DFT results

Cd2SSe [R3m], biaxially strained by -3% in the (0001) plane | DFT-PBEsol | cell volume per atom 25.6 A^3/atom